{"compound": "antifluorite diiridium phosphide", "system": "(111)-oriented surface, d_slab = 9.7 Å", "method": "LDA", "remark": "doubtful: it includes the strain energy of another functional's geometry", "γ_surf [J/m²]": 2.3}
{"compound": "MoGeSi", "space_group": "I4mm", "system": "(100)-oriented surface, d_slab = 6.5 Å", "method": "PBEsol", "γ_surf [J/m²]": 2.6}
{"compound": "TiClF", "space_group": "P63/mmc", "system": "(11-20) surface, 8.1 Å film", "method": "r2SCAN", "remark": "doubtful: it includes the strain energy of another functional's geometry", "γ_surf [J/m²]": -0.4}
{"compound": "BaClBr", "space_group": "P4/nmm", "system": "(100)-oriented surface, d_slab = 12.3 Å", "method": "PBEsol", "remark": "doubtful: it includes the strain energy of another functional's geometry", "γ_surf [J/m²]": 0.3}
{"compound": "gallium arsenide", "system": "(110)-oriented surface, d_slab = 14.3 Å", "method": "PET-MAD-S 1.6 (machine-learned potential)", "γ_surf [J/m²]": 0.7, "experiment": "surface energy = 0.86 J/m² (zinc-blende, (110) face)"}
{"compound": "Pt3Hg", "space_group": "Pm-3m", "system": "(111)-oriented surface, d_slab = 9.3 Å", "method": "optB88-vdW", "γ_surf [J/m²]": 1.5}
{"compound": "RuO2", "space_group": "P42/mnm", "system": "(001) surface, 9.3 Å film", "method": "PBEsol", "γ_surf [J/m²]": 2.0}
{"compound": "CuPt-ordered GaAlAs2", "space_group": "R3m", "system": "(11-20) surface, 8.0 Å film", "method": "r2SCAN", "γ_surf [J/m²]": 0.8}
{"compound": "Ni2In3", "space_group": "P-3m1", "system": "(10-10)-oriented surface, d_slab = 7.7 Å", "method": "PBE", "γ_surf [J/m²]": 1.1}
{"compound": "CaTlScN2", "space_group": "R3m", "system": "(11-20) surface, 6.8 Å film", "method": "rev-vdW-DF2", "remark": "doubtful: it includes the strain energy of another functional's geometry", "γ_surf [J/m²]": 1.4}
{"compound": "InGaBi2", "space_group": "P-4m2", "system": "(001) surface, 19.0 Å film", "method": "PBE+D4", "remark": "doubtful: it includes the strain energy of another functional's geometry", "γ_surf [J/m²]": 0.5}
{"compound": "CoNiSi2", "space_group": "P4/mmm", "system": "(110)-oriented surface, d_slab = 9.8 Å", "method": "PBEsol", "γ_surf [J/m²]": 1.0}